First-principles data

a-InZnO (In:Zn = 1:2), O atom (neighbours Zn at 1.87 Å (which has 4 O), Zn at 2.05 Å (4 O), In at 2.12 Å (6 O), In at 2.13 Å (6 O); 3.88 Å from the defect) at an O vacancy holding one H (charge +1; as H on metal; the missing O was bonded to 5 Zn; nearest metals Zn at 1.9 Å, Zn at 2.0 Å, Zn at 2.1 Å, Zn at 2.4 Å and Zn at 2.5 Å)
functional: r2SCAN ΔSCF
remark: not checked against measurements; a learned potential made the glass; without the cell's charged background, about 0.2 eV higher per unit of positive charge
oxygen 1s core-level binding energy minus its mean value in the film without defects: 0.07 eV

a single Zn adatom on bare InP(110)
functional: transition-state theory on rev-vdW-DF2 with r2SCAN+rVV10's prefactor
remark: the same calculation in r2SCAN+rVV10 missed its lab check on barriers; the adatom is metastable, as it's lower once it enters or rearranges the surface
hopping rate per path in the second easiest direction at 25 °C: 1600 s⁻¹
hopping rate per path in the second easiest direction at 100 °C: 200000 s⁻¹
hopping rate per path in the second easiest direction at 250 °C: 4.8e+07 s⁻¹
hopping rate per path in the second easiest direction at 400 °C: 1e+09 s⁻¹

amorphous InGaZnO4 of low density (5.24 g/cm³), In atom (neighbours O at 2.08, 2.11, 2.14, 2.20 and 2.32 Å; nearest metal Zn at 2.76 Å; 3.59 Å from the defect) at an O vacancy with one H 3.9 Å away (charge 0; as H on metal; the missing O was bonded to 1 In, 2 Ga and 1 Zn; the metals nearest to the vacant site are In at 2.0 Å, Zn at 2.3 Å, Zn at 2.4 Å, In at 2.6 Å and Zn at 3.5 Å)
functional: HSE06 on r2SCAN geometries
remark: not checked against measurements; a learned potential made the glass; it may ionize in a larger cell; this method's Ga and In couplings were 30 to 70% too small in two measured radicals; the isotropic part lacks core polarization; this form is never the stable one in HSE06
¹¹⁵In hyperfine tensor average (A$_{xx}$ + A$_{yy}$ + A$_{zz}$)/3: 286 MHz
weakest principal hyperfine coupling to the indium-115 nucleus: 285 MHz
second-strongest principal hyperfine coupling to the indium-115 nucleus: 285 MHz
¹¹⁵In hyperfine interaction along the principal axis of strongest coupling: 289 MHz

bare Ru(10$\bar{1}$0) following hydrogen adsorption, 1.1 × 10¹⁴ cm⁻² H added, 0.92 nm² surface cell
functional: rev-vdW-DF2//r2SCAN+rVV10
remark: r2SCAN+rVV10 missed its lab check on level shifts; r2SCAN+rVV10's magnetism here may be an artefact
surface work function: 5.11 eV
change in work function from the unmodified surface: 0.10 eV